Relaxed structures from a DFT study of C on Si's site at the Si core of the basal 90° Shockley partial in SiC (P63mc)

They can include metastable forms and reference structures, such as a clean host or a free molecule. Learned potentials proposed many of the starting structures, and made any amorphous part.

The defect in the dipole's cell (C449Si447, charge +2), relaxed in r2SCAN with forces of up to 0.20 eV/Å left:
896
Lattice="19.5527 -20.1928 -1.5565 17.7566 20.1928 1.5522 0 0 12.3107" pbc="T T T"
Si 8.976 -2.386 -0.186
C 8.89 -5.505 -0.063
C 17.566 -17.965 -0.009
Si 19.366 -17.339 -0.006
C 19.448 -15.448 -0.008
Si 15.934 -14.793 -0.01
Si 21.241 -14.822 -0.01
C 15.965 -12.906 -0.01
C 21.281 -12.919 -0.012
Si 14.203 -12.275 -0.011
Si 19.511 -12.285 -0.011
Si 24.852 -12.31 -0.02
C 14.203 -10.404 -0.012
C 19.521 -10.393 -0.011
C 24.865 -10.397 -0.014
Si 12.429 -9.789 -0.014
Si 17.743 -9.763 -0.011
Si 23.084 -9.754 -0.012
Si 28.433 -9.766 -0.016
C 12.413 -7.917 -0.019
C 17.723 -7.871 -0.011
C 23.077 -7.841 -0.01
C 28.442 -7.833 -0.009
Si 8.883 -7.352 -0.035
Si 14.172 -7.281 -0.012
Si 19.492 -7.238 -0.01
Si 24.858 -7.2 -0.009
Si 30.234 -7.213 -0.016
C 14.133 -5.405 -0.01
C 19.441 -5.347 -0.009
C 24.833 -5.283 -0.003
C 30.258 -5.29 -0.019
Si 10.646 -4.887 -0.02
Si 5.408 -4.812 -0.021
Si 15.877 -4.747 -0.008
Si 21.204 -4.703 -0.01
Si 32.08 -4.697 -0.01
Si 26.619 -4.628 0.033
C 10.655 -3.056 -0.01
C 5.488 -2.926 -0.018
C 15.78 -2.856 -0.001
C 21.094 -2.807 -0.014
C 32.156 -2.786 -0.013
Si 13.992 -2.254 0.002
Si 3.788 -2.238 0.012
Si 19.271 -2.198 -0.008
Si 24.673 -2.073 0.044
Si 30.372 -2.122 -0.024
C 13.793 -0.366 0.026
C 19.071 -0.311 -0.005
C 35.991 -0.304 0.002
C 26.572 -2.687 0.099
C 4.05 -0.345 0.073
C 24.349 -0.143 0.11
Si 5.931 0.244 0.124
Si 11.995 0.228 0.07
Si 27.008 0.538 0.453
Si 9.408 0.204 1.201
C 8.072 -3.028 1.362
C 25.068 0.579 1.365
C 8.968 2.095 1.413
C 20.223 -17.979 1.536
Si 22.037 -17.361 1.538
C 22.115 -15.465 1.53
C 16.798 -15.432 1.53
Si 23.918 -14.85 1.522
Si 18.581 -14.805 1.529
C 13.321 -12.886 1.529
C 18.62 -12.911 1.528
C 23.951 -12.938 1.522
Si 16.855 -12.279 1.527
Si 22.177 -12.294 1.526
C 11.548 -10.413 1.525
C 16.859 -10.397 1.527
C 22.191 -10.392 1.527
C 27.539 -10.409 1.522
Si 9.772 -9.807 1.523
Si 15.084 -9.775 1.527
Si 20.409 -9.759 1.528
Si 25.76 -9.757 1.525
C 9.765 -7.944 1.511
C 15.065 -7.893 1.525
C 20.394 -7.858 1.529
C 25.762 -7.831 1.528
Si 11.53 -7.324 1.525
Si 16.826 -7.255 1.528
Si 22.169 -7.223 1.529
Si 27.549 -7.197 1.534
C 6.256 -5.456 1.516
C 11.511 -5.464 1.529
C 16.776 -5.369 1.531
C 22.124 -5.324 1.529
C 27.558 -5.273 1.546
Si 8.03 -4.877 1.457
Si 13.244 -4.786 1.529
Si 18.53 -4.725 1.53
Si 23.896 -4.673 1.53
Si 29.382 -4.667 1.534
C 2.884 -2.87 1.543
C 13.171 -2.896 1.54
C 18.42 -2.83 1.532
C 23.785 -2.774 1.528
C 29.449 -2.76 1.536
Si 6.372 -2.358 1.526
Si 11.398 -2.311 1.525
Si 16.615 -2.216 1.54
Si 21.945 -2.175 1.528
Si 33.107 -2.182 1.532
C 21.706 -0.294 1.523
C 33.327 -0.285 1.516
Si 19.901 0.333 1.536
Si 35.151 0.341 1.535
Si 29.883 0.403 1.506
C 14.387 2.178 1.549
C 19.729 2.222 1.538
C 24.924 2.185 1.515
Si 5.18 2.797 1.545
Si 10.754 2.756 1.515
Si 16.156 2.822 1.544
Si 21.464 2.876 1.535
Si 31.848 2.897 1.544
C 5.246 4.698 1.536
C 10.688 4.659 1.53
C 16.07 4.712 1.541
C 21.396 4.753 1.541
C 31.911 4.776 1.545
Si 7.055 5.307 1.509
Si 12.47 5.314 1.538
Si 17.837 5.357 1.54
Si 23.146 5.398 1.545
Si 28.415 5.448 1.549
C 7.076 7.23 1.527
C 12.444 7.226 1.54
C 17.799 7.251 1.541
C 23.12 7.275 1.545
C 28.419 7.31 1.544
Si 10.654 7.851 1.537
Si 16.012 7.87 1.542
Si 21.341 7.887 1.542
Si 26.648 7.915 1.548
C 10.658 9.771 1.542
C 16.007 9.765 1.543
C 21.33 9.763 1.541
C 26.643 9.773 1.538
Si 14.229 10.4 1.544
Si 19.558 10.396 1.543
Si 24.867 10.383 1.539
C 24.866 12.249 1.535
C 14.25 12.309 1.548
C 19.572 12.287 1.545
Si 16.04 12.928 1.547
Si 21.347 12.899 1.542
C 21.388 14.781 1.544
Si 27.657 -2.116 1.604
C 11.159 -0.421 1.592
C 1.335 -0.317 1.554
C 16.404 -0.33 1.557
Si 3.149 0.303 1.57
Si 14.576 0.285 1.582
C 3.347 2.195 1.553
C 30.066 2.282 1.559
Si 26.638 2.974 1.603
C 26.648 4.822 1.575
C 16.092 14.825 1.551
Si 17.89 15.449 1.551
C 17.997 17.348 1.558
Si 16.249 17.991 1.556
C 28.089 -0.241 1.718
C 6.743 -0.522 1.759
C 8.277 -0.527 2.471
C 24.53 -0.143 2.799
Si 8.809 -2.357 2.905
Si 8.883 -7.339 3.045
C 8.879 -5.48 3.02
Si 10.619 -4.831 3.049
Si 24.719 -2.078 2.992
C 30.744 -0.252 3.022
Si 22.592 0.377 3.004
Si 7.942 2.718 2.972
C 7.953 4.641 3.026
C 17.563 -17.964 3.069
Si 19.363 -17.338 3.072
C 19.446 -15.447 3.069
Si 15.947 -14.779 3.07
Si 21.239 -14.82 3.067
C 15.973 -12.898 3.068
C 21.279 -12.918 3.065
Si 14.207 -12.274 3.069
Si 19.51 -12.285 3.067
Si 24.854 -12.312 3.058
C 14.206 -10.404 3.067
C 19.52 -10.393 3.067
C 24.866 -10.398 3.064
Si 12.431 -9.794 3.064
Si 17.742 -9.764 3.067
Si 23.084 -9.755 3.066
Si 28.432 -9.766 3.064
C 12.419 -7.927 3.059
C 17.722 -7.872 3.067
C 23.078 -7.841 3.067
C 28.442 -7.834 3.074
Si 14.174 -7.282 3.063
Si 19.491 -7.239 3.068
Si 24.859 -7.202 3.067
Si 30.234 -7.215 3.076
C 14.136 -5.406 3.064
C 19.44 -5.348 3.069
C 24.836 -5.286 3.063
C 30.26 -5.292 3.085
Si 5.409 -4.818 3.065
Si 15.877 -4.745 3.07
Si 21.203 -4.705 3.067
Si 32.084 -4.703 3.076
Si 26.623 -4.633 3.073
C 5.494 -2.94 3.073
C 10.577 -2.937 3.056
C 15.776 -2.852 3.076
C 21.091 -2.81 3.067
C 32.169 -2.798 3.082
C 26.585 -2.697 3.072
Si 3.783 -2.248 3.082
Si 13.983 -2.248 3.084
Si 19.271 -2.199 3.071
Si 30.395 -2.135 3.077
C 13.707 -0.366 3.139
C 3.967 -0.35 3.112
C 19.066 -0.314 3.071
C 35.987 -0.303 3.08
Si 5.765 0.24 3.148
Si 0.499 0.323 3.097
Si 17.256 0.313 3.085
Si 32.539 0.373 3.064
C 6.065 2.131 3.068
C 11.665 2.119 3.086
C 17.077 2.205 3.08
C 22.355 2.249 3.068
C 32.692 2.256 3.081
Si 13.456 2.782 3.089
Si 18.827 2.847 3.075
Si 24.081 2.883 3.066
Si 34.479 2.876 3.08
Si 29.272 2.999 3.091
C 13.379 4.68 3.079
C 18.743 4.731 3.078
C 24.042 4.763 3.075
C 29.292 4.842 3.086
Si 9.758 5.277 3.065
Si 15.157 5.335 3.081
Si 20.499 5.378 3.078
Si 25.778 5.441 3.105
Si 31.065 5.437 3.083
C 9.757 7.207 3.075
C 15.123 7.238 3.081
C 20.464 7.262 3.08
C 25.769 7.303 3.09
Si 7.977 7.86 3.069
Si 13.333 7.858 3.081
Si 18.682 7.88 3.08
Si 23.994 7.903 3.082
Si 29.307 7.919 3.082
C 13.332 9.766 3.083
C 18.673 9.765 3.081
C 23.984 9.767 3.078
Si 11.553 10.414 3.081
Si 16.898 10.399 3.082
Si 22.211 10.39 3.08
C 11.568 12.341 3.085
C 16.918 12.298 3.085
C 22.217 12.269 3.08
Si 13.366 12.947 3.085
Si 18.7 12.917 3.084
Si 23.99 12.869 3.073
C 18.751 14.808 3.088
C 13.408 14.852 3.088
Si 20.538 15.427 3.085
Si 15.22 15.464 3.089
C 15.318 17.367 3.092
Si 18.907 17.979 3.097
Si 11.824 0.219 3.187
C 27.52 2.367 3.152
Si 27.825 0.571 3.399
Si 8.34 0.213 4.294
C 8.057 -3.007 4.496
Si 25.145 0.418 4.506
Si 29.998 0.545 4.525
C 8.796 2.081 4.503
C 20.221 -17.977 4.61
Si 22.034 -17.357 4.612
C 22.114 -15.463 4.605
C 16.798 -15.433 4.609
Si 18.582 -14.806 4.609
Si 23.917 -14.849 4.598
C 13.321 -12.889 4.609
C 18.62 -12.911 4.607
C 23.951 -12.937 4.597
Si 16.856 -12.278 4.608
Si 22.177 -12.293 4.603
C 11.549 -10.41 4.604
C 16.859 -10.396 4.607
C 22.191 -10.391 4.605
C 27.538 -10.41 4.6
Si 9.772 -9.807 4.598
Si 15.084 -9.772 4.605
Si 20.41 -9.757 4.606
Si 25.76 -9.756 4.603
C 9.766 -7.946 4.583
C 15.064 -7.89 4.604
C 20.397 -7.854 4.606
C 25.76 -7.828 4.607
Si 11.529 -7.322 4.589
Si 16.826 -7.254 4.606
Si 22.174 -7.217 4.605
Si 27.544 -7.187 4.613
C 6.257 -5.463 4.597
C 11.509 -5.458 4.582
C 16.776 -5.369 4.608
C 22.137 -5.311 4.604
C 27.535 -5.248 4.624
Si 8.021 -4.868 4.556
Si 13.25 -4.797 4.603
Si 18.53 -4.725 4.608
Si 23.913 -4.652 4.591
Si 29.339 -4.623 4.612
C 2.886 -2.865 4.622
C 13.186 -2.917 4.612
C 18.42 -2.831 4.61
C 23.838 -2.723 4.568
C 29.336 -2.642 4.611
Si 11.417 -2.364 4.626
Si 6.376 -2.299 4.609
Si 16.617 -2.217 4.615
Si 21.969 -2.167 4.59
Si 33.12 -2.181 4.613
C 1.35 -0.317 4.644
C 16.418 -0.331 4.622
C 21.751 -0.285 4.559
C 33.335 -0.284 4.609
Si 14.602 0.287 4.639
Si 19.915 0.335 4.593
Si 35.151 0.34 4.619
C 3.361 2.189 4.636
C 14.403 2.18 4.622
C 19.73 2.222 4.612
C 24.965 2.291 4.617
C 30.123 2.381 4.629
Si 10.685 2.683 4.599
Si 5.2 2.782 4.629
Si 16.164 2.826 4.619
Si 21.466 2.871 4.607
Si 31.889 2.941 4.625
C 10.655 4.618 4.61
C 5.253 4.688 4.616
C 16.075 4.714 4.618
C 21.398 4.749 4.614
C 26.664 4.834 4.648
C 31.931 4.806 4.622
Si 7.062 5.293 4.588
Si 12.453 5.294 4.616
Si 17.84 5.358 4.617
Si 23.145 5.402 4.612
Si 28.425 5.454 4.633
C 7.079 7.222 4.604
C 12.436 7.215 4.617
C 17.801 7.252 4.619
C 23.12 7.277 4.616
C 28.425 7.315 4.624
Si 10.652 7.851 4.614
Si 16.014 7.87 4.619
Si 21.341 7.888 4.618
Si 26.65 7.916 4.625
C 10.657 9.771 4.619
C 16.007 9.765 4.621
C 21.33 9.764 4.619
C 26.643 9.772 4.615
Si 14.23 10.402 4.621
Si 19.558 10.396 4.62
Si 24.868 10.385 4.616
C 14.25 12.311 4.624
C 19.571 12.286 4.622
C 24.867 12.254 4.611
Si 16.04 12.929 4.624
Si 21.346 12.898 4.62
C 16.092 14.826 4.627
C 21.387 14.779 4.622
Si 17.89 15.45 4.628
C 17.996 17.35 4.634
Si 16.247 17.992 4.633
Si 27.401 -2.092 4.662
C 6.593 -0.403 4.689
Si 3.176 0.299 4.669
Si 26.666 2.986 4.676
C 11.029 -0.535 4.836
C 26.922 -0.24 4.767
C 9.486 -0.555 5.512
Si 8.976 -2.386 5.97
C 17.568 -17.964 6.147
C 19.449 -15.447 6.148
Si 15.938 -14.79 6.148
Si 21.241 -14.821 6.146
C 15.967 -12.904 6.146
C 21.281 -12.919 6.143
Si 14.205 -12.271 6.146
Si 19.511 -12.284 6.145
Si 24.852 -12.31 6.136
C 14.204 -10.401 6.144
C 19.521 -10.392 6.144
C 24.864 -10.396 6.141
Si 12.429 -9.788 6.142
Si 17.743 -9.762 6.145
Si 23.084 -9.753 6.143
Si 28.432 -9.765 6.14
C 12.413 -7.916 6.137
C 17.724 -7.87 6.145
C 23.077 -7.839 6.145
C 28.441 -7.832 6.147
Si 8.883 -7.353 6.12
Si 14.173 -7.281 6.143
Si 19.493 -7.237 6.145
Si 24.857 -7.195 6.144
Si 30.234 -7.214 6.141
C 8.89 -5.505 6.092
C 14.134 -5.405 6.146
C 19.444 -5.345 6.145
C 24.831 -5.273 6.145
C 30.259 -5.291 6.138
Si 10.645 -4.887 6.136
Si 5.409 -4.812 6.134
Si 15.878 -4.747 6.148
Si 21.208 -4.701 6.142
Si 32.08 -4.697 6.147
C 10.655 -3.056 6.146
C 5.488 -2.926 6.137
C 21.104 -2.802 6.135
C 32.157 -2.787 6.144
Si 19.278 -2.197 6.144
Si 30.373 -2.127 6.135
C 19.082 -0.31 6.144
C 24.301 -0.247 6.06
C 30.631 -0.227 6.098
Si 22.516 0.37 6.116
Si 32.504 0.376 6.138
C 11.692 2.12 6.142
C 22.356 2.252 6.144
Si 7.953 2.722 6.091
Si 24.069 2.941 6.14
C 7.957 4.645 6.126
Si 9.759 5.281 6.144
Si 7.977 7.86 6.147
Si 19.367 -17.338 6.15
Si 26.622 -4.627 6.184
C 15.781 -2.856 6.155
C 26.577 -2.683 6.238
Si 13.993 -2.254 6.158
Si 3.788 -2.238 6.167
Si 24.669 -2.12 6.151
C 13.793 -0.366 6.182
C 4.049 -0.345 6.228
C 35.992 -0.304 6.154
Si 11.995 0.228 6.226
Si 0.493 0.325 6.171
Si 17.254 0.313 6.161
C 6.096 2.14 6.185
C 17.076 2.204 6.159
C 32.688 2.257 6.161
C 27.512 2.356 6.227
Si 13.468 2.794 6.152
Si 18.829 2.844 6.154
Si 34.48 2.874 6.163
Si 29.267 2.961 6.186
C 13.384 4.687 6.155
C 18.746 4.729 6.155
C 24.033 4.8 6.153
C 29.291 4.822 6.171
Si 15.161 5.338 6.155
Si 20.502 5.376 6.155
Si 25.782 5.448 6.179
Si 31.062 5.432 6.164
C 9.758 7.21 6.152
C 15.125 7.24 6.157
C 20.466 7.262 6.157
C 25.771 7.308 6.167
Si 13.334 7.857 6.155
Si 18.683 7.879 6.158
Si 23.993 7.902 6.158
Si 29.31 7.924 6.161
C 13.334 9.764 6.158
C 18.673 9.765 6.159
C 23.983 9.766 6.154
Si 11.555 10.41 6.159
Si 16.898 10.398 6.16
Si 22.211 10.39 6.157
C 11.573 12.331 6.164
C 16.918 12.298 6.163
C 22.217 12.269 6.157
Si 13.368 12.944 6.165
Si 18.7 12.918 6.162
Si 23.991 12.866 6.152
C 13.414 14.848 6.169
C 18.751 14.81 6.165
Si 20.538 15.43 6.164
Si 15.223 15.463 6.168
C 15.325 17.365 6.172
Si 18.909 17.979 6.177
Si 5.931 0.244 6.279
Si 27.194 0.551 6.505
Si 9.408 0.204 7.357
C 8.072 -3.028 7.517
Si 8.03 -4.877 7.612
Si 25.058 0.547 7.577
C 8.968 2.095 7.568
C 20.224 -17.979 7.691
Si 22.037 -17.36 7.694
C 22.115 -15.465 7.686
C 16.799 -15.432 7.686
Si 23.918 -14.85 7.678
Si 18.582 -14.805 7.685
C 13.322 -12.884 7.685
C 18.62 -12.91 7.684
C 23.951 -12.937 7.677
Si 16.855 -12.278 7.684
Si 22.178 -12.293 7.681
C 11.548 -10.411 7.682
C 16.859 -10.396 7.683
C 22.191 -10.39 7.682
C 27.538 -10.407 7.678
Si 9.772 -9.806 7.679
Si 15.084 -9.774 7.683
Si 20.409 -9.758 7.684
Si 25.759 -9.753 7.68
C 9.765 -7.944 7.667
C 15.065 -7.892 7.681
C 20.395 -7.857 7.684
C 25.76 -7.824 7.684
Si 11.53 -7.324 7.681
Si 16.827 -7.254 7.684
Si 22.169 -7.221 7.684
Si 27.548 -7.193 7.69
C 6.256 -5.456 7.671
C 11.511 -5.464 7.684
C 16.779 -5.368 7.686
C 22.126 -5.321 7.684
C 27.556 -5.266 7.703
Si 13.244 -4.786 7.684
Si 18.533 -4.723 7.685
Si 23.897 -4.67 7.685
Si 29.381 -4.665 7.691
C 2.884 -2.87 7.698
C 13.171 -2.896 7.696
C 18.427 -2.828 7.687
C 23.794 -2.767 7.681
C 29.448 -2.76 7.694
Si 6.372 -2.358 7.682
Si 11.398 -2.311 7.681
Si 16.619 -2.216 7.695
Si 21.953 -2.172 7.681
Si 33.111 -2.181 7.689
C 11.159 -0.422 7.747
C 1.335 -0.316 7.709
C 16.411 -0.33 7.712
C 21.727 -0.286 7.672
C 33.341 -0.284 7.671
Si 3.149 0.303 7.725
Si 14.58 0.285 7.737
Si 19.91 0.334 7.687
Si 35.157 0.34 7.689
Si 29.921 0.408 7.688
C 3.347 2.195 7.708
C 14.389 2.178 7.704
C 19.733 2.222 7.692
C 30.077 2.29 7.718
C 24.916 2.383 7.7
Si 5.18 2.797 7.7
Si 10.754 2.756 7.67
Si 16.159 2.822 7.699
Si 21.469 2.873 7.689
Si 31.856 2.902 7.706
C 5.245 4.698 7.691
C 10.688 4.659 7.686
C 16.072 4.712 7.696
C 21.399 4.751 7.695
C 26.665 4.845 7.728
C 31.916 4.781 7.702
Si 7.055 5.307 7.664
Si 12.47 5.314 7.694
Si 17.84 5.357 7.695
Si 23.145 5.409 7.7
Si 28.425 5.464 7.706
C 7.076 7.23 7.682
C 12.444 7.226 7.695
C 17.8 7.251 7.696
C 23.12 7.282 7.699
C 28.425 7.322 7.699
Si 10.654 7.851 7.693
Si 16.013 7.869 7.697
Si 21.341 7.89 7.697
Si 26.651 7.92 7.703
C 10.657 9.771 7.697
C 16.007 9.765 7.699
C 21.329 9.765 7.696
C 26.643 9.776 7.693
Si 14.229 10.4 7.699
Si 19.558 10.397 7.698
Si 24.866 10.383 7.694
C 24.866 12.249 7.69
C 14.25 12.309 7.703
C 19.571 12.287 7.7
Si 16.04 12.928 7.703
Si 21.347 12.899 7.697
C 16.093 14.825 7.706
C 21.388 14.781 7.699
Si 17.89 15.449 7.706
C 17.997 17.347 7.713
Si 16.25 17.992 7.711
Si 27.655 -2.109 7.76
Si 26.662 3.001 7.76
C 6.743 -0.522 7.915
C 28.136 -0.241 7.882
C 8.277 -0.527 8.627
Si 8.809 -2.357 9.061
Si 7.942 2.718 9.127
C 17.565 -17.964 9.226
Si 19.363 -17.338 9.228
C 19.447 -15.447 9.225
Si 15.944 -14.78 9.226
Si 21.239 -14.82 9.223
C 15.972 -12.898 9.224
C 21.28 -12.918 9.22
Si 14.205 -12.276 9.226
Si 19.51 -12.284 9.223
Si 24.854 -12.312 9.213
C 14.205 -10.406 9.223
C 19.52 -10.392 9.223
C 24.866 -10.396 9.219
Si 12.431 -9.794 9.221
Si 17.742 -9.764 9.223
Si 23.084 -9.754 9.221
Si 28.432 -9.764 9.22
C 12.419 -7.927 9.215
C 17.723 -7.871 9.223
C 23.078 -7.839 9.223
C 28.441 -7.831 9.229
Si 8.883 -7.339 9.201
Si 14.175 -7.282 9.219
Si 19.492 -7.238 9.223
Si 24.857 -7.195 9.225
Si 30.234 -7.213 9.232
C 8.879 -5.48 9.175
C 14.137 -5.406 9.219
C 19.443 -5.346 9.225
C 24.832 -5.274 9.227
C 30.26 -5.29 9.242
Si 5.409 -4.818 9.22
Si 10.619 -4.831 9.204
Si 15.877 -4.745 9.224
Si 21.207 -4.702 9.224
Si 32.085 -4.703 9.232
Si 26.622 -4.624 9.233
C 5.494 -2.94 9.229
C 10.576 -2.937 9.211
C 15.778 -2.852 9.231
C 21.1 -2.804 9.225
C 32.172 -2.801 9.238
C 26.576 -2.682 9.237
Si 3.783 -2.248 9.237
Si 13.984 -2.248 9.239
Si 19.276 -2.197 9.228
Si 24.691 -2.119 9.202
Si 30.401 -2.127 9.232
C 19.08 -0.312 9.229
C 30.781 -0.252 9.184
C 35.99 -0.303 9.236
C 24.417 -0.234 9.168
Si 17.263 0.314 9.241
Si 22.555 0.371 9.205
Si 32.551 0.37 9.22
C 6.065 2.131 9.224
C 11.666 2.119 9.241
C 17.079 2.205 9.235
C 22.356 2.251 9.23
C 32.697 2.256 9.24
Si 13.456 2.782 9.244
Si 18.83 2.846 9.231
Si 24.064 2.942 9.248
Si 34.481 2.876 9.238
C 7.953 4.642 9.181
C 13.379 4.68 9.235
C 18.746 4.731 9.233
C 24.031 4.802 9.249
C 29.294 4.846 9.241
Si 9.758 5.278 9.22
Si 15.158 5.335 9.236
Si 20.501 5.378 9.234
Si 31.067 5.439 9.24
C 9.757 7.208 9.23
C 15.123 7.238 9.236
C 20.466 7.263 9.236
C 25.771 7.309 9.245
Si 7.976 7.861 9.225
Si 13.333 7.858 9.236
Si 18.683 7.88 9.235
Si 23.993 7.903 9.24
Si 29.309 7.922 9.239
C 13.332 9.766 9.238
C 18.673 9.765 9.236
C 23.983 9.767 9.235
Si 11.553 10.415 9.237
Si 16.898 10.399 9.238
Si 22.211 10.391 9.235
C 11.568 12.342 9.242
C 16.918 12.298 9.24
C 22.217 12.27 9.235
Si 13.366 12.946 9.241
Si 18.7 12.918 9.24
Si 23.99 12.869 9.229
C 18.751 14.808 9.243
C 13.409 14.851 9.244
Si 20.538 15.427 9.241
Si 15.22 15.464 9.245
C 15.32 17.366 9.248
C 13.708 -0.366 9.293
C 3.967 -0.349 9.268
Si 5.764 0.241 9.303
Si 11.825 0.22 9.342
Si 0.5 0.323 9.252
C 27.519 2.371 9.311
Si 29.272 3 9.253
Si 25.78 5.449 9.262
Si 18.907 17.979 9.252
Si 27.841 0.572 9.623
Si 8.34 0.213 10.449
C 9.766 -7.947 10.739
Si 11.529 -7.322 10.745
C 11.509 -5.458 10.737
Si 8.021 -4.868 10.711
C 8.057 -3.007 10.651
Si 29.971 0.535 10.659
C 8.796 2.081 10.658
Si 7.062 5.293 10.743
C 20.221 -17.978 10.766
Si 22.034 -17.357 10.768
C 22.114 -15.463 10.76
C 16.797 -15.435 10.764
Si 18.581 -14.807 10.764
Si 23.917 -14.849 10.753
C 13.315 -12.896 10.764
C 18.619 -12.912 10.762
C 23.951 -12.937 10.753
Si 16.855 -12.279 10.763
Si 22.177 -12.293 10.758
C 11.548 -10.414 10.76
C 16.859 -10.397 10.762
C 22.191 -10.391 10.76
C 27.538 -10.41 10.755
Si 9.772 -9.808 10.754
Si 15.084 -9.773 10.761
Si 20.41 -9.757 10.761
Si 25.76 -9.755 10.758
C 15.064 -7.89 10.759
C 20.397 -7.854 10.762
C 25.76 -7.827 10.762
Si 16.826 -7.254 10.761
Si 22.174 -7.217 10.762
Si 27.543 -7.185 10.768
C 6.257 -5.462 10.753
C 16.776 -5.369 10.763
C 22.136 -5.311 10.764
C 27.533 -5.244 10.782
Si 13.25 -4.797 10.758
Si 18.53 -4.724 10.763
Si 23.911 -4.651 10.773
Si 29.336 -4.616 10.767
C 2.886 -2.865 10.778
C 13.186 -2.917 10.767
C 18.421 -2.83 10.765
C 23.832 -2.722 10.776
C 29.331 -2.633 10.767
Si 11.417 -2.364 10.781
Si 6.376 -2.299 10.765
Si 16.617 -2.217 10.77
Si 21.964 -2.167 10.764
Si 33.122 -2.181 10.769
Si 27.382 -2.073 10.838
C 6.592 -0.403 10.844
C 1.349 -0.317 10.801
C 16.419 -0.33 10.776
C 21.748 -0.285 10.756
C 33.342 -0.285 10.768
Si 3.176 0.299 10.825
Si 14.602 0.287 10.794
Si 19.914 0.334 10.766
Si 35.152 0.34 10.776
Si 25.105 0.419 10.77
C 3.361 2.189 10.792
C 14.403 2.18 10.777
C 19.728 2.222 10.77
C 24.949 2.296 10.769
C 30.12 2.379 10.786
Si 10.685 2.683 10.754
Si 5.2 2.783 10.784
Si 16.165 2.825 10.774
Si 21.462 2.872 10.769
Si 31.881 2.938 10.781
Si 26.654 2.978 10.835
C 10.655 4.619 10.765
C 5.253 4.688 10.772
C 16.075 4.714 10.773
C 21.396 4.751 10.774
C 26.66 4.83 10.805
C 31.93 4.804 10.778
Si 12.453 5.294 10.771
Si 17.841 5.358 10.772
Si 23.142 5.408 10.785
Si 28.42 5.449 10.788
C 7.078 7.222 10.76
C 12.436 7.215 10.773
C 17.801 7.252 10.774
C 23.119 7.281 10.781
C 28.424 7.312 10.779
Si 10.652 7.852 10.77
Si 16.014 7.87 10.774
Si 21.34 7.89 10.776
Si 26.65 7.915 10.782
C 10.657 9.772 10.774
C 16.007 9.765 10.776
C 21.329 9.765 10.774
C 26.643 9.772 10.772
Si 14.23 10.402 10.776
Si 19.557 10.396 10.776
Si 24.868 10.385 10.772
C 14.25 12.311 10.779
C 19.571 12.286 10.778
C 24.867 12.253 10.767
Si 16.04 12.928 10.779
Si 21.346 12.898 10.775
C 16.093 14.825 10.782
C 21.387 14.779 10.777
Si 17.891 15.45 10.783
C 17.998 17.35 10.79
Si 16.249 17.992 10.789
C 11.029 -0.535 10.991
C 26.868 -0.229 10.989
C 9.485 -0.555 11.667
C 30.626 -0.226 12.246
Si 7.953 2.722 12.246
Si 0.492 0.325 12.328
Si 17.249 0.313 12.319
Si 22.527 0.377 12.317
Si 32.49 0.373 12.288
C 6.096 2.14 12.34
C 11.692 2.121 12.297
C 17.074 2.204 12.315
C 22.344 2.254 12.307
C 32.686 2.254 12.316
Si 13.468 2.794 12.307
Si 18.826 2.845 12.311
Si 24.07 2.904 12.308
Si 29.237 2.932 12.339
Si 34.476 2.871 12.317
C 7.957 4.645 12.281
C 13.384 4.687 12.31
C 18.743 4.73 12.312
C 24.036 4.775 12.323
C 29.277 4.802 12.326
Si 9.759 5.281 12.299
Si 15.161 5.338 12.31
Si 20.498 5.377 12.313
Si 25.777 5.439 12.335
Si 31.053 5.421 12.318
C 9.758 7.21 12.307
C 15.125 7.24 12.312
C 20.464 7.262 12.314
C 25.769 7.302 12.323
Si 7.977 7.861 12.302
Si 13.334 7.857 12.311
Si 18.682 7.88 12.314
Si 23.993 7.903 12.318
Si 29.306 7.919 12.317
C 13.334 9.764 12.313
C 18.672 9.765 12.315
C 23.984 9.767 12.312
Si 11.555 10.41 12.314
Si 16.898 10.399 12.315
Si 22.211 10.39 12.313
C 11.573 12.331 12.319
C 16.918 12.298 12.318
C 22.217 12.269 12.313
Si 13.368 12.944 12.32
Si 18.7 12.918 12.317
Si 23.991 12.866 12.308
C 13.414 14.847 12.324
C 18.751 14.809 12.321
Si 20.538 15.43 12.319
Si 15.223 15.463 12.323
C 15.327 17.364 12.327
Si 18.909 17.979 12.332
C 27.471 2.317 12.396
